{"formula": "trivalent silicon defect (neighbors: 2 Ge + 1 Si) near the interface of Si-lattice-matched strained Si0.75Ge0.25(001) with a HfO2-on-SiO2 dielectric", "case": "0.6 Å into the Si0.75Ge0.25 from interface 4, the lower (001) face of Si0.75Ge0.25 against SiO2, total charge 0, reaction: Si• + HCl → Si-Cl + H", "xc": "r2SCAN+rVV10", "remark": "one path at one site in one model; a route with other bond changes is lower; the released atom ends up bonded, not free; not checked against measurements", "relative energy of the transition state (zero: separated neutral dangling bond and HCl gas molecule) [eV]": 1.19}
{"formula": "unsaturated bond on a Si atom bonded to three O atoms, close to the interface of SiO2 on Si0.75Ge0.25(001) strained to match Si", "case": "3.6 Å into the amorphous SiO2 from interface 2, total charge 0, reaction: Si• + HCl → Si-Cl + H", "xc": "RPBE", "remark": "one path at one site in one model; the released atom ends up bonded, not free; an end point may not be fully relaxed; more than one step, with one saddle converged; not checked against measurements", "relative energy of the transition state (zero: separated neutral dangling bond and HCl gas molecule) [eV]": 0.60}